DFT results

Within r2SCAN+rVV10, InIBr2 (No. 12) is found to have an in-plane me* of 1.4 m₀, a density of states effective mass for electrons of 2.5 m₀, a 300 K effective density of conduction-band states NC of 9.7e+19 per cm³, an energy separation between the two lowest conduction bands of 0.50 eV, a valence-band hole effective mass of 1.2 m₀ and a mh* (∥ layers) of 1.6 m₀.
Within r2SCAN+rVV10, C2H6ClCuSe (No. 14) is found to have an in-plane me* of 1.7 m₀, a density of states effective mass for electrons of 2.0 m₀, a 300 K effective density of conduction-band states NC of 7.3e+19 per cm³, an energy separation between the two lowest conduction bands of 0.09 eV, a valence-band hole effective mass of 14 m₀ and a mh* (∥ layers) of 14 m₀.
Within r2SCAN+U+rVV10, CoSeO3·H2O (No. 14) is found to have an in-plane me* of 38 m₀, a density of states effective mass for electrons of 23 m₀, a 300 K effective density of conduction-band states NC of 2.7e+21 per cm³, an energy separation to the next conduction band of the same spin of 0.00 eV, a valence-band hole effective mass of 3.9 m₀ and a mh* (∥ layers) of 2.7 m₀.
PdPtS4 (C2/m) was studied in r2SCAN+rVV10, where its in-plane me* equals 0.48 m₀, its density of states effective mass for electrons equals 1.1 m₀, its 300 K effective density of conduction-band states NC equals 2.9e+19 per cm³, its energy separation between the two lowest conduction bands equals 0.56 eV, its valence-band hole effective mass equals 1.5 m₀ and its mh* (∥ layers) equals 1.4 m₀.
Within r2SCAN+rVV10, Ag(NO3)2 (P21/c) is found to have an in-plane me* of 2.2 m₀, a density of states effective mass for electrons of 4.9 m₀, a 300 K effective density of conduction-band states NC of 2.7e+20 per cm³, an energy separation to the next conduction band of the same spin of 0.30 eV, an energy separation to the opposite-spin conduction band minimum of 2.69 eV and a valence-band hole effective mass of 3.3 m₀.
NaPSe4 (Ama2) was studied in r2SCAN+rVV10, where its in-plane me* equals 0.10 m₀, its density of states effective mass for electrons equals 3.4 m₀, its 300 K effective density of conduction-band states NC equals 1.5e+20 per cm³, its energy separation between the two lowest conduction bands equals 0.00 eV, its valence-band hole effective mass equals 0.29 m₀ and its mh* (∥ layers) equals 0.21 m₀.
Within r2SCAN+rVV10, IrF3 (C2/m) is found to have an in-plane me* of 1.9 m₀, a density of states effective mass for electrons of 3.8 m₀, a 300 K effective density of conduction-band states NC of 1.9e+20 per cm³, an energy separation between the two lowest conduction bands of 0.31 eV, a valence-band hole effective mass of 6.1 m₀ and a mh* (∥ layers) of 12 m₀.
CuMgCl4 (No. 14) was studied in r2SCAN+rVV10, where its in-plane me* equals 28 m₀, its density of states effective mass for electrons equals 16 m₀, its 300 K effective density of conduction-band states NC equals 1.6e+21 per cm³, its energy separation to the next conduction band of the same spin equals 0.00 eV, its valence-band hole effective mass equals 3.5 m₀ and its mh* (∥ layers) equals 2.4 m₀.
Ca(OH)I·4H2O (No. 2) was studied in r2SCAN+rVV10, where its in-plane me* equals 0.38 m₀, its density of states effective mass for electrons equals 0.40 m₀, its 300 K effective density of conduction-band states NC equals 6.3e+18 per cm³, its energy separation between the two lowest conduction bands equals 1.41 eV, its valence-band hole effective mass equals 1.6 m₀ and its mh* (∥ layers) equals 1.1 m₀.
Within r2SCAN+rVV10, CaGe2Br6 (No. 12) is found to have an in-plane me* of 0.41 m₀, a density of states effective mass for electrons of 0.73 m₀, a 300 K effective density of conduction-band states NC of 1.6e+19 per cm³, an energy separation between the two lowest conduction bands of 0.26 eV, a valence-band hole effective mass of 1.5 m₀ and a mh* (∥ layers) of 1.6 m₀.
Within r2SCAN+rVV10, C34H28CoN4O10 (P-1) is found to have an in-plane me* of 6.0 m₀, a density of states effective mass for electrons of 9.2 m₀, a 300 K effective density of conduction-band states NC of 7e+20 per cm³, an energy separation to the next conduction band of the same spin of 0.53 eV, an energy separation to the opposite-spin conduction band minimum of 0.00 eV and a valence-band hole effective mass of 19 m₀.
Within r2SCAN+rVV10, LiZnBr3 (No. 11) is found to have an in-plane me* of 0.36 m₀, a density of states effective mass for electrons of 0.39 m₀, a 300 K effective density of conduction-band states NC of 6e+18 per cm³, an energy separation between the two lowest conduction bands of 0.48 eV, a valence-band hole effective mass of 2.1 m₀ and a mh* (∥ layers) of 2.4 m₀.
TaIrS4 (Pmn21) was studied in r2SCAN+rVV10, where its in-plane me* equals 0.76 m₀, its density of states effective mass for electrons equals 3.0 m₀, its 300 K effective density of conduction-band states NC equals 1.3e+20 per cm³, its energy separation between the two lowest conduction bands equals 0.00 eV, its valence-band hole effective mass equals 1.7 m₀ and its mh* (∥ layers) equals 1.3 m₀.
Within r2SCAN+rVV10, Li(NH3)I (No. 36) is found to have an in-plane me* of 0.42 m₀, a density of states effective mass for electrons of 0.39 m₀, a 300 K effective density of conduction-band states NC of 6.1e+18 per cm³, an energy separation between the two lowest conduction bands of 0.80 eV, a valence-band hole effective mass of 2.5 m₀ and a mh* (∥ layers) of 1.8 m₀.
Within r2SCAN+rVV10, C16H8Ag2F6N2O4 (C2/c) is found to have an in-plane me* of 2.4 m₀, a density of states effective mass for electrons of 7.3 m₀, a 300 K effective density of conduction-band states NC of 5e+20 per cm³, an energy separation between the two lowest conduction bands of 0.00 eV, a valence-band hole effective mass of 5.2 m₀ and a mh* (∥ layers) of 3.5 m₀.
Within r2SCAN+rVV10, ScGaI4 (No. 12) is found to have an in-plane me* of 0.97 m₀, a density of states effective mass for electrons of 5.5 m₀, a 300 K effective density of conduction-band states NC of 3.2e+20 per cm³, an energy separation between the two lowest conduction bands of 0.68 eV, a valence-band hole effective mass of 0.45 m₀ and a mh* (∥ layers) of 0.35 m₀.